compound & symmetry & system & experiment & functional & remark & result \\
\hline
TaCo6Al5 & Cmmm & neutral Co vacancy (8-fold site), 36-atom cell & - & GAM & - & density of states within about 0.4 eV of the Fermi energy 0.546 states/eV per atom; spin polarization P close to the Fermi level 15.79 %; total spin magnetic moment of the cell 5.083 μ_B; maximum local spin moment 0.640 μ_B \\
Ti$_3$Zr$_2$HfN$_6$ & #10 & carbon incorporated on the nitrogen sublattice (C$_{\mathrm{N}}$) (next to 4 Ti and 2 Zr), substitution level 1/12 & - & r²SCAN & - & lattice constant a 5.429 Å; b 3.138 Å; c-axis lattice parameter 7.684 Å; mean distance between the dopant and its 6 nearest neighbours 2.176 Å; change in average atomic volume 0.637 % \\
Cs$_2$H$_2$SSe & #1 & neutral hydrogen monovacancy (V$_{\mathrm{H}}$) (next to 1 S), supercell size: 36 atoms & - & WC & doubtful: differences from other cells or methods may come from unequal k-meshes, smearings or other settings & maximum local spin moment 0.787 μ_B \\
Al$_2$O$_3$ & #194 & (10$\bar{1}$0) facet, 10.5 Å thin film & bulk Al2O3 (α (sapphire), R-3c): band gap 8.8 eV & HSE & - & calculated minimum vertical band gap 4.176 eV \\
Zn$_5$MgO$_6$ & #12 & - & - & GGA-PBEsol & - & K$_0$ 182 GPa \\
HPbOI & Pnma & (010) surface, 8.3 Å film & - & sX-LDA & - & ionization potential (IP) 5.9 eV \\
VB & #62 & (001) facet, 4.3 Å thin film & - & GGA-PBEsol & - & surface formation energy 4.4 J m⁻² \\
BaSr & - & (001) film, about 10 Å thick & - & DFT-LDA & - & density of states within about 0.2 eV of the Fermi energy 1.409 states/eV per atom \\
Bi2Sb2S3Te3 & P2/m & sheet, 2 layers & - & TASK & - & calculated minimum vertical band gap 0.744 eV \\
BiAgLa$_2$ & #123 & - & - & r²SCAN & - & lattice constant a 5.370 Å; c-axis lattice parameter 4.194 Å \\
CaB$_2$C$_2$ & #140 & (100) facet, 8.0 Å thin film & - & HSE & - & CBM depth below vacuum 3.1 eV \\
TaZrHfS$_6$ & #8 & atomically thin sheet, 1 monolayer & - & HSE06+D3(BJ) & doubtful: it includes the strain energy of another functional's geometry & heat of formation -1.5 eV per atom \\
IrMgO$_4$ & #14 & (001) facet, 5.0 Å thin film & - & DFT-LDA & - & workfunction 5.7 eV \\
Al$_3$ZnNb$_2$ & #194 & (10$\bar{1}$0) facet, 8.9 Å thin film & - & PET-MAD-S 1.6 (machine-learned potential) & - & surface formation energy 1.9 J m⁻² \\
MnFeAl & I4mm & - & - & GGA-PBEsol & - & density of states within about 0.2 eV of the Fermi energy 0.987 states/eV per atom; average electron speed at the Fermi level 1.524 10⁵ m/s; spin polarization P close to the Fermi level 28.73 %; G$_{Hill}$ 95.80 GPa; polycrystalline Young's modulus (Hill) 246.4 GPa; elastic stiffness constant C$_{11}$ 428.7 GPa \\
GaAuZr & #187 & (11$\bar{2}$0) facet, 8.7 Å thin film & - & HISS & - & calculated band gap E$_g$ 0.0 eV \\
monoclinic TaLaO$_4$ & #14 & cadmium incorporated on the lanthanum sublattice (Cd$_{\mathrm{La}}$), substitution level 1/4 & - & mBJ & - & calculated largest eigenvalue gap in the neighborhood of the Fermi level 2.354 eV; calculated electronic gap between occupied and empty levels 2.133 eV \\
SrO$_3$ & #41 & - & - & HSE & - & calculated band gap E$_g$ 4.5 eV \\
SnZrScC & #186 & (11$\bar{2}$0) facet, 8.3 Å thin film & - & HSE & - & density of states within about 0.2 eV of the Fermi energy 0.406 states/eV per atom \\
Sc$_2$CdMg$_3$Li$_2$Te$_8$ & #5 & - & - & GGA-PBEsol & - & density 4.107 g cm⁻³; avg. NN distance r$_{NN}$ 2.766 Å; lattice constant a 9.094 Å; b 12.80 Å; c-axis lattice parameter 9.097 Å; β (conventional cell) 90.01 ° \\
InCdAgSe$_3$ & #8 & (010) facet, 4.3 Å thin film & - & HSE12s & - & calculated band gap E$_g$ 2.4 eV \\
Mg2Zn4S5Se & Cm & neutral S vacancy (site 3 of 5), 36-atom cell, from the pure elements & - & DFT-LDA & doubtful: it includes the strain energy of another functional's geometry & energy of formation 4.1 eV \\
RbCsAs$_3$ & #69 & - & - & DFT-LDA & doubtful: the gap is so narrow that the bands may be inverted & hole effective mass (harmonic mean over directions) 0.404 mₑ \\
Ca2GaAl & Cmcm & neutral H interstitial, 32-atom cell & - & GGA-PBEsol & - & density of states within about 0.4 eV of the Fermi energy 0.587 states/eV per atom \\
Zn$_5$S$_2$SeTe$_2$ & #160 & - & - & Stillinger-Weber (force field) & - & elastic stiffness constant C$_{44}$ 27.28 GPa; polycrystalline Poisson's ratio ν (Hill average) 0.335; longitudinal wave speed c$_L$ in a polycrystal 5.324 km/s; shear sound speed (polycrystalline) 2.652 km/s; θ$_D$ from elastic constants 307.4 K \\
ScY$_2$LaO$_6$ & #8 & - & - & GGA-PBEsol & - & effective mass of electrons 2.02 mₑ \\
ordered MgS$_{0.5}$Te$_{0.5}$ & #160 & neutral magnesium monovacancy (V$_{\mathrm{Mg}}$) (next to 1 S and 3 Te), 64 atoms per supercell, pure elements as reference & - & MS0 & doubtful: it includes the strain energy of another functional's geometry & energy of formation 3.7 eV \\
W$_3$Ta & #123 & scandium incorporated on the tantalum sublattice (Sc$_{\mathrm{Ta}}$), substitution level 1/8 & - & MACE-MPA-0 (machine-learned potential) & - & energy of substitution 1.3 eV \\
BiSc$_4$S$_2$ & #11 & neutral scandium monovacancy (V$_{\mathrm{Sc}}$) (4-fold site), 28 atoms per supercell, pure elements as reference & - & r²SCAN & - & energy of formation 1.5 eV \\
SnSc$_2$MgO$_6$ & #164 & (10$\bar{1}$0) facet, 8.7 Å thin film & - & mBEEF & - & CBM depth below vacuum 3.8 eV \\
Ni$_2$SiO$_4$ & #227 & hafnium incorporated on the nickel sublattice (Hf$_{\mathrm{Ni}}$), substitution level 1/8 & - & r²SCAN & - & maximum local spin moment 1.652 μ_B \\
Cu$_2$La$_2$Mg & #127 & (101) facet, 7.0 Å thin film & - & vdW-DF-C09 & - & density of states within about 0.2 eV of the Fermi energy 1.097 states/eV per atom \\